According to RPBE, an unsaturated bond on a Ga atom bonded to three N atoms, close to the interface of SiO2 on the polar faces of Al0.25Ga0.75N (0.6 Å into the Al0.25Ga0.75N from interface 1, the metal face, (0001), of Al0.25Ga0.75N against SiO2, total charge 0, reaction: among the atoms of Ga-H + HF, a step that breaks Ga-H and F-H and forms Al-F and H-H) (remark: one path at one site in one model; an end point may not be fully relaxed; the path dips below its start; not checked against measurements) has a reaction energy (negative = exothermic) of -0.68 eV.
According to r²SCAN+rVV10//rev-vdW-DF2, CHOH adsorbed on Ru(0001) precovered with 5.9 CH3 per nm² (1.02 nm² cell) (remark: the same calculation in rev-vdW-DF2 missed its lab check on clean surfaces; an adsorbed state may be short-lived) has a formation energy w.r.t. CH4(g) + H2O(g) + H2(g) of 1.53 eV and a shift in adsorption energy vs. the clean surface (positive if weaker) of 0.33 eV.
At the ωB97M-V/SMD//B3LYP-D4 level, the aqueous-phase reaction between HBr and Zn(OH)(SeH)(H2O)2 forming ZnBr(OH)(H2O)2 and SeH2 (1 mol dm⁻³ in pure water, undissociated forms, no explicit solvent) (remark: checked against only a few measurements) shows a free-energy change ΔG from reactants to products at 25 °C of -57.0 kJ mol⁻¹ and an electronic energy of reaction of -56.6 kJ mol⁻¹.
At the rev-vdW-DF2//r²SCAN+rVV10 level, the ligand transfer F* + AlCl(CH3)2 → Cl* + AlF(CH3)2, which hands Cl to a top Al atom (originally bonded to 5 F; already with 1 Cl in place of as many F) on α-AlF3(01-12) at the pentacoordinated surface site (cell area 1.92 nm²) (remark: not checked against measurements; other bonds change too) shows an E_ads of the reactant prior to reaction (more negative = stronger binding) of -1.56 eV.
At the HSE06 level, Sc replacing Y in rhombohedral yttrium oxyfluoride (remark: less sure for a partly filled d or f shell; the carriers may be the host's own; a charge may not be stable; the host's gap may be too narrow) shows a trap level Et − Ev (+3/+2) of 0.30 eV and a trap depth Ec − Et (+3/+2) of 6.33 eV.
At the r2SCAN level, zinc blende AlN with Be on 12.5% of the cation sites and Hf on 12.5% of the cation sites (stress-free, one quasi-random Al36Be6Hf6N48 cell) (remark: not checked against measurements) shows an energy referenced to the wurtzite polymorph of 43.3 meV per formula unit.
According to r2SCAN, Fe migration by the vacancy mechanism in HfB2 (P6/mmm) (on Hf's site, paired with a vacancy of Hf) (remark: not checked against measurements; an upper bound; activation energies built on it missed their lab check) has a barrier to migration parallel to the (001) plane of 5.07 eV and a highest transition-state energy among the impurity hops, referenced to the ground-state impurity–vacancy complex of 2.09 eV.
At the RPBE//rev-vdW-DF2 level, the reaction Sc(N(CH3)2)3(g) + 1/3 Si3H8(g) → ScSi(s) + 3 CH3NCH2(g) + 17/6 H2(g) (remark: this method missed its lab check, putting depositions too far uphill) shows an electronic reaction energy ΔEr of 2.35 eV, a ΔG at 200 °C with each gas at 1 bar of -0.92 eV, a ΔG at 300 °C with each gas at 1 bar of -1.49 eV and a ΔG at 400 °C with each gas at 1 bar of -2.06 eV.
According to TASK on r²SCAN+rVV10 geometries, 2H-MoSe2 (space group P63/mmc) with Re replacing 4.17% of the Mo atoms (6.7×10²⁰ cm⁻³) (bulk layered structure, periodically repeated neutral impurities, r2SCAN+rVV10 lattice of the pure host, spin-orbit coupling not included) (remark: the same calculation in HSE06 missed its lab check) has an optical effective mass m*_opt from rigidly filling the undoped host's conduction band with as many electrons of 0.755 m₀ and a rigid-band unscreened plasma energy of the pristine host at equal electron density of 1.11 eV.
At the ωB97M-V//ωB97X-D3(BJ) level, the gas-phase protolysis W(OH)2F4 + H2O → W(OH)3F3 + HF shows a transmission coefficient κ (Eckart tunneling, highest TS, 100 °C) of 1.1, a transmission coefficient κ (Eckart tunneling, highest TS, 200 °C) of 1.1, a transmission coefficient κ (Eckart tunneling, highest TS, 300 °C) of 1.1 and a transmission coefficient κ (Eckart tunneling, highest TS, 400 °C) of 1.
At the r²SCAN with a full core hole level, an O atom (neighbours In at 2.23 Å (which has 6 O), In at 2.23 Å (6 O), In at 2.23 Å (6 O)) in amorphous In-Ga-Zn oxide (In:Ga:Zn = 4:1:1) (defect-free, quenched sample 7, 1 eV broadening, energy scale calibrated to ZnO's measured peak) (remark: not checked against measurements; a learned potential made the glass) shows an O K-edge absorption cross section at the 1st of 3 peaks of 0.99 Mb, a X-ray absorption cross-section σ at the 2nd of 3 O K-edge peaks of 0.81 Mb and an O K-edge absorption cross section at the 3rd of 3 peaks of 0.67 Mb.
According to transition-state theory on RPBE//r²SCAN+rVV10, the reaction OH* + H* → O* + H2(g) (elimination from an adsorbed fragment; the group's H leaves with the other site's H, and its O atom bonds to that site) at two bonded surface atoms (Ga-OH and N-H) on otherwise uncovered (10-10) surface of GaN (surface supercell of 1.32 nm²) (remark: not checked against measurements) has a log10 of k in 1/s for the activated step at a temperature of 700 °C of -10.4, a log10 of k in 1/s for the activated step at a temperature of 900 °C of -6.4 and a log10 of k in 1/s for the activated step at a temperature of 1100 °C of -3.7.
According to PBE0-D3(BJ)/SMD//B3LYP-D4, hydrolysis of the Hf-O bond of Hf(OH)3-OSi(OH)3 under acidic conditions with H3O⁺ in aqueous solution (cluster model of a silicate of Hf) (hydrolytic pathway, 1 M etchant, 3 added explicit waters) (remark: this method missed its lab check; includes the metal's uptake of water; the metal may hold too few waters; forms with a further bridge, which can be much lower, were left out) has a ΔG(separated reactants → TS) at 25 °C for Hf–O rupture of 8.2 kJ mol⁻¹.
According to r2SCAN, a substitutional Zn impurity paired with a substitutional Sn impurity in diamond cubic silicon (total spin moment of 0 μB in the 0 charge state and 1 μB in the -1 charge state) (remark: such barriers missed their lab check, and real ones can be far lower) has a classical barrier to electron trapping by the defect in charge state 0, from configuration-coordinate curves of 0.53 eV and a Marcus barrier for electron capture in charge state 0 of 0.69 eV.
At the rev-vdW-DF2 level, an ordered monolayer of the carboxylic acid C11H5F17O2 (R-COOH → RCOO* + H*, R = 1H,1H,2H,2H-perfluorodecyl, H* on a surface anion) on bare (100)-oriented MgO surface (2-molecule cell, 3.25 molecules/nm²) (remark: this kind of calculation missed its lab check; such changes were mostly too negative) shows a ΔWF upon coating (vacuum-level offset, band bending not included) of 2.40 eV.
At the optB88-vdW on rev-vdW-DF2 geometries level, an ordered monolayer of the alcohol C12H26O (R-OH → RO* + ½ H2, R = dodecyl) on bare Co(0001) surface (1-molecule cell, 4.76 molecules/nm²) (remark: not checked against measurements) shows an average reaction energy per adsorbate (uncoated surface and gas as reference, negative = favourable) of -2.18 eV.
According to PBEsol, the band of the bend of NH bonded to two Si (the higher in wavenumber of 2 such; one mode per cell) at the reacting site before the step O-H* + SiMe3(NMe2) → O-SiMe3* + HNMe2 on β-Si3N4(0001) with 6.0 OH/nm² and 6.0 NH/nm² (simulation cell of 1.5 nm²) (remark: such values missed their lab check in r2SCAN+rVV10) has a harmonic frequency ω of 1164 1/cm.
At the r2SCAN level, C replacing O in sapphire (aluminum oxide) (total spin moment of 1 μB in the +3 charge state and 0 μB in the +2 charge state) (remark: it has rearranged away from the named sites; such energies were too low in their lab check) shows a classical (Franck-Condon) emission energy for radiative electron capture at charge +3 of 3.90 eV and an E_abs for hole photoemission to the valence band from q = +3 (vertical) of 3.26 eV.
According to RPBE on r²SCAN geometries, solute Cr atoms in ditantalum nitride (P-31m, #162) (chemical potentials bounded by the elemental phases or spontaneous vacancy formation, competing compounds not considered) (remark: the same calculation in r2SCAN missed its lab check) has an equilibrium activation energy for diffusion by the Ta vacancy mechanism, relative to its most stable site (Ta-rich limit) of 4.79 eV and a N-rich equilibrium activation enthalpy of diffusion via V_Ta, with its most stable site as the zero of energy of 3.61 eV.
According to r2SCAN, an excess oxygen atom in a-Ta36Si14N50 (in one cell, at the most stable site, with nearby atoms Si 1.66, Ta 2.09, Ta 2.40 Å away) (remark: a most stable site has a host atom moved to another place, and a lower one may have been missed; a learned potential made the glass) has a QTAIM charge on O of -1.48 e, an approximate partial volume of O of 12.7 Å³ and a max. displacement u_max of the host atoms (reached by N) of 2.62 Å.
At the r2SCAN level, an O atom (bonded to 1 In and 3 Zn; 3.46 Å from the defect) at interstitial H (charge +1; as a hydroxyl; nearest metals Zn at 2.4 Å, Zn at 2.5 Å, Zn at 2.5 Å, In at 2.6 Å and Zn at 2.6 Å) in indium zinc oxide (amorphous, 1 In per 2 Zn) (remark: not checked against measurements; a learned potential made the glass; without the cell's charged background, about 0.2 eV higher per unit of positive charge; with the core hole its sign may differ) shows an O 1s binding energy shift without final-state effects, relative to the O average in the defect-free film of 0.15 eV and an O 1s binding energy shift without final-state effects, relative to the same atom in the absence of the defect of 0.23 eV.
At the PBEsol ΔSCF on r²SCAN geometries level, Al on Zr's site next to C on O's site in monoclinic ZrO2 (P21/c) (charge +1, on the O site with 3 Zr at 2.05 to 2.16 Å, atom: Zr with 6 O at 2.05 to 2.31 Å and 1 C at 2.39 Å, 2.2 Å from the defect) (remark: such values missed their lab check, which had only other elements) shows a Zr 3d core-level binding energy shift from the defect-free crystal of -0.49 eV.
At the HSE06 on r²SCAN+rVV10 geometries level, rock salt Zn0.67Mg0.33O with In on 8.33% of the cation sites and compensating vacancies on 4.17% of the cation sites (stress-free, one quasi-random Zn26Mg16In4O48 cell) (remark: this method missed its lab check) shows a theoretical band gap (counting any defect levels) of 3.27 eV.
According to HSE06 + transition-state theory with a kT/h prefactor, a near-interface O vacancy in the nitrided SiO2/4H-SiC system on the polar (0001) and (000-1) faces (0.6 Å into the amorphous SiO2 from interface 2, the C face, (000-1), of 4H-SiC against nitrided SiO2, total charge 0, reaction: Si-C + H2O → Si-OH + H-C) (remark: one path at one site in one model; an end point may not be fully relaxed; may include a change elsewhere in the stack; not checked against measurements) has a zero-point-corrected log10 of the reverse reaction rate in s⁻¹ at 125 °C of -12.3 and a zero-point-corrected log10 of the reverse reaction rate in s⁻¹ at 400 °C of -1.8.
At the BEEF-vdW on rev-vdW-DF2 geometries level, an ordered monolayer of the carboxylic acid C5H10O2 (R-COOH → RCOO* + H*, R = butyl, H* on a surface anion) on bare rutile GeO2(110) (3.74 molecules per nm², 2 per cell) (remark: not checked against measurements; sensitive to the slab's thickness) shows an average reaction energy per adsorbate (uncoated surface and gas as reference, negative = favourable) of -1.68 eV.
At the harmonic transition-state theory on optB88-vdW//rev-vdW-DF2 level, the dissociation of adsorbed SiF2CH3 into adsorbed SiFCH3 and F on Mo/Si-terminated tetragonal MoSi2(110) (remark: the same calculation in rev-vdW-DF2 missed its lab check on barriers) shows a log10(k1/s⁻¹), forward step, T = 200 °C of 6.2, a log10(k1/s⁻¹), forward step, T = 300 °C of 7.4, a log10(k1/s⁻¹), forward step, T = 400 °C of 8.2 and a log10 of the reverse rate constant in s⁻¹ at 300 °C, per site at unit coverages of 11.7.
According to rev-vdW-DF2, MoCp2Cl2 adsorbed on Mo(110) precovered with 11.4 H per nm² (1.75 nm² cell) (remark: an adsorbed state may be short-lived) has a nearest-neighbour Cl_ads–Mo_surf distance of 2.51 Å, a maximum Mo–C bond distance in the adsorbate of 2.40 Å, a longest C-C bond length in the adsorbate of 1.44 Å and a maximum Mo–Cl bond distance in the adsorbate of 2.76 Å.
At the r²SCAN with HSE06 band edges + a polaron self-interaction correction level, Li replacing Dy in C-type dysprosia (Wyckoff site 8a, coordination number 6 with O ligands, mean distance 2.28 Å, optimal growth conditions for this dopant, elemental-referenced chemical potentials -2.46 eV (Li) and -7.83 eV (Dy)) (remark: the guest's 4f shell is frozen; not checked against measurements) shows a formation energy at the VBM for charge state -1 of 5.01 eV.
According to PBEsol, layered hexagonal phase of GaN containing zinc at 37.5% and molybdenum at 12.5% of the cation sites, constrained to stay flat (fully relaxed, single Ga24Zn18Mo6N48 SQS) (remark: not checked against measurements; a structure wasn't relaxed in its final electronic state; a structure has almost no gap, so the k-mesh may be too coarse; an electronic state is unsure) has an energy referenced to the wurtzite polymorph of 201.1 meV per formula unit.
According to PBEsol, polar orthorhombic (Pca21) Hf0.5Zr0.5O2 with Y on 12.5% of the cation sites and compensating vacancies on 3.12% of the O sites ((001) layer under equibiaxial strain of 0%, one Hf14Zr14Y4O62 special quasi-random cell, domain-wall-free switching through Pbcm with oxygen displaced across the cation layers) (remark: the same calculation in r2SCAN+rVV10 missed its lab check; real films switch at far lower fields) has a theoretical intrinsic coercivity from the steepest slope of the polarization-reversal path, forward of 20.9 MV/cm and an ideal coercive field from the steepest point of the switching energy profile, backward of 28.6 MV/cm.
According to HSE06 ΔSCF on r²SCAN geometries, a H interstitial paired with a vacancy on the Al sublattice in rhombohedral LAO (charge -2, atom: Al with 6 O at 1.81 to 1.93 Å, 3.8 Å from the defect) (remark: such values missed their lab check, which had only other elements) has an Al 2p core-level binding energy shift from the defect-free crystal of -0.52 eV.
At the r2SCAN level, vacancy-assisted Sb migration in zirconium mononitride (Fm-3m, #225) (substitutional on the N site, paired with V_N) shows a q_Bader(Sb) at the transition state of -1.47 e, a Sb magnetic moment at the saddle point of 0 μB, a relaxation volume at the saddle point of 32.5 Å³, a shortest Sb-Zr interatomic distance at the saddle point of 2.54 Å and a shortest Sb-N interatomic distance at the saddle point of 3.11 Å.